First-principles data

[rev-vdW-DF2//r2SCAN+rVV10] SiO2 (amorphous, OH coverage 4.1 nm⁻²), reaction O-SiH2Me* + H2O → O-SiHMe(OH)* + H2 (co-reactant's ligand exchange; following O-H* + SiH3Me → O-SiH2Me* + H2; the grafted Si is bonded to one O of the surface), periodic cell with a 1.45 nm² cross section (remark: not checked against measurements; one patch of a glass that a learned potential made): energy change on reactant adsorption (adsorbed minus separated) = -0.65 eV, overall reaction energy ΔE (isolated reactants → isolated products) = -1.21 eV, ΔE from infinitely separated reactants to infinitely separated products for the best of the sites tested = -1.29 eV, ΔE_rxn from separated reactants to products still adsorbed on the surface = -1.25 eV, energy cost of releasing the product molecule from the surface into the gas phase = 0.04 eV